First-principles data

We ran TM on monoclinic Sc2S3 (space group #12) and found that its cell volume per atom is 20.9 A^3/atom.